First-principles data

At the DFT-HSE06 level, a zirconium-for-calcium substitution in Ca2PdCuP2 (space group P-6m2) (site fraction 1/18) (remark: doubtful) shows a mean density of states in a window of roughly ±0.4 eV centred on E_F of 0.189 states/eV per atom.

At the HSE12 level, V4Rh5 (100) (space group I4/mmm) (8.0 Å slab) shows a mean density of states in a window of roughly ±0.2 eV centred on E_F of 0.777 states/eV per atom.

At the DFT-PBEsol level, Rb2PdH4 (100) (space group I4/mmm) (15.0 Å slab) shows an electron affinity χ of 2.24 eV.

According to GAM, TlMnAsI6 (space group P312) (remark: doubtful: it includes the strain energy of another functional's geometry) has a formation enthalpy of -0.50 eV/atom.